Computed values

Compound  System  Theory  Remark  Result
Si at the coincidence boundary between Cu (111) and Ru (0001)  minimum-energy site, one solute / 0.72 nm², 13:12 surface supercell match, θ = 16.1°, Ru strains -2.7% and -2.7%  r²SCAN  an idealized interface, with no sites tried inside the Ru  minimum Si-Cu distance from the solute 2.38 Å; minimum Si-Ru distance from the solute 2.45 Å; Q_Bader(Si solute) 0.24 e; volume of the Voronoi polyhedron around the Si solute 12.0 Å³
Si at the fcc Cu Σ17(410)[001] symmetric tilt grain boundary  ground-state solute position, one solute per 0.79 nm² of boundary  r²SCAN  -  minimum Si-Cu distance from the solute 2.27 Å; Q_Bader(Si solute) 0.18 e; volume of the Voronoi polyhedron around the Si solute 11.5 Å³
Si substituting for Al at the metastable Σ5 (310)[001] symmetric tilt grain boundary in θ-CuAl₂  ground-state solute position, one solute per 0.91 nm² of boundary  r²SCAN  -  minimum Si-Cu distance from the solute 2.45 Å; minimum Si-Al distance from the solute 2.48 Å; Q_Bader(Si solute) -1.49 e; volume of the Voronoi polyhedron around the Si solute 16.2 Å³
interfacial Si in the Cu(111)/bcc-Ta(110) coincidence-lattice supercell  minimum-energy site, one solute / 0.78 nm², 14:10 surface supercell match, θ = 10.2°, Ta strains 3.1% and -2.7%  r²SCAN  an idealized interface, with no sites tried inside the Ta  minimum Si-Cu distance from the solute 2.42 Å; minimum Si-Ta distance from the solute 2.68 Å; Q_Bader(Si solute) -0.26 e; volume of the Voronoi polyhedron around the Si solute 12.7 Å³